Computed values

According to r²SCAN, the Si_Al-V_Al complex in aluminum arsenide AlAs (Cs-symmetric defect, net charge 0) (remark: the ground state's spin is unsure) has a mean distance from Si to 4 As neighbours (for the defect's Si, 64-site cell, one k-point) of 2.398 Å and a net spin moment of 2 μB.

At the HSE06 at r2SCAN's lattice level, the Si_In-V_In complex in CuAu-I ordered In0.5Ga0.5As [P-4m2] (mostly random alloy modeled as a (001) monolayer superlattice of In and Ga, -1 charge state, Cs point symmetry) shows a mean distance from Si to 4 As neighbours (for the defect's Si, 64-site cell, one k-point) of 2.429 Å.